Simulation summary

r2SCAN+D3(BJ) predicts that C18H12N2S2 [P-1, No. 2] (under 4 GPa pressure) has a nearest-neighbor distance averaged over all atoms of 1.179 Å.
DFT-r2SCAN predicts that Zr4NiPt3Ge4 [Pm, No. 6] (uniaxial strain ∥ [010]: +3%, transverse dimensions constant) has a nearest-neighbor distance averaged over all atoms of 2.614 Å, a shortest Pt nearest-neighbour distance of 2.540 Å and a d_max from Pt to its first coordination shell of 3.188 Å.
DFT-HSE06 predicts that Ga4AlAsP4 [Imm2] (+2.25% shear strain between [100] and [010]) has a nearest-neighbor distance averaged over all atoms of 2.376 Å, a shortest Ga nearest-neighbour distance of 2.370 Å and a d_max from Ga to its first coordination shell of 2.428 Å.
DFT-PBEsol gives CeYLi4In2 [P4/mmm] (on the lattice of CeYAg4In2) a nearest-neighbor distance averaged over all atoms of 3.002 Å and an average Li-site bond length (14 nearest neighbors) of 3.205 Å.
DFT-r2SCAN gives CaYAu2Sn2 [P-3m1] (on the lattice of CaYCu2Sn2) a nearest-neighbor distance averaged over all atoms of 2.802 Å and an average Au-site bond length (3 nearest neighbors) of 2.624 Å.
DFT-HSE06 gives Ga4GeO4 [Cmc2_1, No. 36] (cell parameters taken from Al4GeO4) a nearest-neighbor distance averaged over all atoms of 1.899 Å and an average Ga-site bond length (3 nearest neighbors) of 1.874 Å.
DFT-r2SCAN predicts that MoIrCo5Al [Amm2] (-1.5% biaxial strain in the (100) plane, other dimensions held) has a nearest-neighbor distance averaged over all atoms of 2.443 Å, a shortest Mo nearest-neighbour distance of 2.423 Å and a d_max from Mo to its first coordination shell of 2.626 Å.
DFT-r2SCAN predicts that L12 TaCo3 [Pm-3m] (+3% uniaxial strain along [111], other dimensions held) has a nearest-neighbor distance averaged over all atoms of 2.547 Å, a shortest Ta nearest-neighbour distance of 2.547 Å and a d_max from Ta to its first coordination shell of 2.599 Å.
DFT-PBEsol predicts that Pt2PdNi3 [P2/m, No. 10] (cell parameters taken from Co2PdNi3) has a nearest-neighbor distance averaged over all atoms of 2.489 Å and an average Pt-site bond length (12 nearest neighbors) of 2.512 Å.
DFT-r2SCAN predicts that Cu4AlGa [Pmc21] (on the lattice of Au4AlGa) has a nearest-neighbor distance averaged over all atoms of 2.667 Å and an avg. 1NN shell distance (Cu site) of 2.899 Å.
DFT-HSE06 gives Ga5P3As2 [C2, No. 5] (under +2.25% shear between [010] and [001]) a nearest-neighbor distance averaged over all atoms of 2.380 Å, a shortest As nearest-neighbour distance of 2.440 Å and a d_max from As to its first coordination shell of 2.464 Å.
DFT-PBEsol predicts that Fe6Cu3PdNi2 [P4/mmm, No. 123] ((001) in-plane biaxial strain of -2.25%, no out-of-plane cell relaxation) has a nearest-neighbor distance averaged over all atoms of 2.461 Å, a shortest Ni nearest-neighbour distance of 2.451 Å and a d_max from Ni to its first coordination shell of 2.471 Å.
DFT-r2SCAN gives ScIn2S4 [Imma, No. 74] (under +3% shear between [100] and [001]) a nearest-neighbor distance averaged over all atoms of 2.570 Å, a shortest S nearest-neighbour distance of 2.533 Å and a d_max from S to its first coordination shell of 2.678 Å.
r2SCAN+D3(BJ) gives Hf4ZrS9Te [P3m1, No. 156] ((0001) in-plane biaxial strain of +1%, no out-of-plane cell relaxation) a nearest-neighbor distance averaged over all atoms of 2.570 Å, a shortest S nearest-neighbour distance of 2.510 Å and a d_max from S to its first coordination shell of 2.572 Å.
DFT-PBEsol predicts that W3Pt [Pm-3n] (on the lattice of Cr3Pt) has a nearest-neighbor distance averaged over all atoms of 2.374 Å and an average W-site bond length (14 nearest neighbors) of 2.680 Å.
DFT-r2SCAN gives nickel monosilicide (NiSi) [Pmmn, No. 59] (under +1.12% shear between [001] and [010]) a nearest-neighbor distance averaged over all atoms of 2.333 Å, a shortest Si nearest-neighbour distance of 2.333 Å and a d_max from Si to its first coordination shell of 2.379 Å.
DFT-PBEsol predicts that Mn4CoRh7Al4 [P-43m, No. 215] (cell parameters taken from Mn4CoCu7Al4) has a nearest-neighbor distance averaged over all atoms of 2.496 Å and an average Rh-site bond length (8 nearest neighbors) of 2.524 Å.
DFT-r2SCAN predicts that Sc2Al3SiGe [P-1, No. 2] ((001) in-plane biaxial strain of +4.5%, no out-of-plane cell relaxation) has a nearest-neighbor distance averaged over all atoms of 2.643 Å, a shortest Ge nearest-neighbour distance of 2.453 Å and a d_max from Ge to its first coordination shell of 3.025 Å.
DFT-r2SCAN gives VPd [P4/mmm, No. 123] (remark: doubtful) a nearest-neighbor distance averaged over all atoms of 2.666 Å.
DFT-PBEsol gives K7Au5Sb4O16 [P2, No. 3] (cell parameters taken from K7Ag5Sb4O16) a nearest-neighbor distance averaged over all atoms of 2.144 Å and an average Au-site bond length (2 nearest neighbors) of 2.074 Å.
DFT-HSE06 predicts that hexagonal Al4SiC4 (uniaxial strain ∥ [0001]: +2%, transverse dimensions constant) has a nearest-neighbor distance averaged over all atoms of 1.952 Å, a shortest Al nearest-neighbour distance of 1.918 Å and a d_max from Al to its first coordination shell of 2.236 Å.
r2SCAN+rVV10 predicts that lead metastannate (PbSnO3) [C2/m, No. 12] ((001) in-plane biaxial strain of +1.5%, no out-of-plane cell relaxation) has a nearest-neighbor distance averaged over all atoms of 2.100 Å, a shortest Sn nearest-neighbour distance of 2.039 Å and a d_max from Sn to its first coordination shell of 2.179 Å.
DFT-HSE06 gives HgMg4S5 [I-4, No. 82] (uniaxial strain ∥ [110]: +4.5%, transverse dimensions constant) a nearest-neighbor distance averaged over all atoms of 2.488 Å, a shortest Hg nearest-neighbour distance of 2.596 Å and a d_max from Hg to its first coordination shell of 2.607 Å.
DFT-r2SCAN gives MnCoZn6 [Fm-3m, No. 225] a nearest-neighbor distance averaged over all atoms of 2.658 Å, a cell length a of 7.517 Å and an average Co-site bond length (12 nearest neighbors) of 2.658 Å.
DFT-r2SCAN gives rock-salt tin monotelluride (uniaxial strain ∥ [111]: +1.5%, transverse dimensions constant) a nearest-neighbor distance averaged over all atoms of 3.204 Å, a shortest Te nearest-neighbour distance of 3.204 Å and a d_max from Te to its first coordination shell of 3.204 Å.
DFT-r2SCAN gives Mg2NiGaO6 [R3, No. 146] ((0001) in-plane biaxial strain of +1%, no out-of-plane cell relaxation) a nearest-neighbor distance averaged over all atoms of 1.919 Å, a shortest O nearest-neighbour distance of 1.871 Å and a d_max from O to its first coordination shell of 2.124 Å.
DFT-PBEsol gives Cu2Sb-type MnAlGe [P4/nmm] (-2.25% biaxial strain in the (001) plane, other dimensions held) a nearest-neighbor distance averaged over all atoms of 2.480 Å, a shortest Al nearest-neighbour distance of 2.492 Å and a d_max from Al to its first coordination shell of 2.662 Å.
DFT-PBEsol predicts that monoclinic nickel(II) tungstate (90° spiral spin structure) has a nearest-neighbor distance averaged over all atoms of 1.878 Å.
DFT-HSE06 gives indium pyrosilicate (In2Si2O7) [Fd-3m, No. 227] (under +1.8% shear between [001] and [110]) a nearest-neighbor distance averaged over all atoms of 1.856 Å, a shortest In nearest-neighbour distance of 2.034 Å and a d_max from In to its first coordination shell of 2.043 Å.
DFT-r2SCAN predicts that V2MoSi2 [P4/mbm] (on the lattice of Ta2MoSi2) has a nearest-neighbor distance averaged over all atoms of 2.522 Å and an average V-site bond length (6 nearest neighbors) of 2.621 Å.
DFT-r2SCAN gives CaGe2P2 [R-3m, No. 166] ((0001) in-plane biaxial strain of +1.6%, no out-of-plane cell relaxation) a nearest-neighbor distance averaged over all atoms of 2.607 Å, a shortest Ca nearest-neighbour distance of 2.932 Å and a d_max from Ca to its first coordination shell of 2.932 Å.
DFT-r2SCAN predicts that strontium nitride chloride (Sr2NCl) [R-3m, No. 166] (cell parameters taken from Ca2NCl) has a nearest-neighbor distance averaged over all atoms of 2.587 Å and an average Sr-site bond length (3 nearest neighbors) of 2.484 Å.